Calculated properties

the aqueous equilibrium [Ga(NO3)(H2O)5]²⁺ + NO3⁻ ⇌ [Ga(NO3)2(H2O)4]⁺ + H2O, ligand, in any protonation state: nitrate by r²SCAN-D4/SMD//B3LYP-D4 with no outer waters (remark: the same calculation in ωB97M-V/SMD missed its lab check; the method's mean absolute error on like measurements is 8.8 log units) => log stability constant (log₁₀ K) at 25 °C 2.5
formation of [Ru(HO₂)₂(H₂O)₄]⁺ from [Ru(HO₂)(H₂O)₅]²⁺ and HO₂⁻ with release of H₂O in aqueous solution, ligand, in any protonation state: peroxide by ωB97M-V/SMD//B3LYP-D4 with no outer waters (remark: this method missed its lab check; the method's mean absolute error on like measurements is 8.1 log units) => log stability constant (log₁₀ K) at 25 °C 21.9, ΔrG° at 25 °C -124.9 kJ mol⁻¹